MgIrCuAl intermetallic (space group F4̄3m, #216)
functional: DFT-PBEsol
bulk modulus K: 150 GPa

VWP2 (space group Imm2)
functional: DFT-PBEsol
bulk modulus K: 226 GPa

MgScTi (space group P3m1)
functional: PET-MAD-S 1.6 (machine-learned potential)
bulk modulus K: 54 GPa

MgZn₄STe₄ (space group I4̄, #82)
functional: PBE0-1/3
bulk modulus K: 51 GPa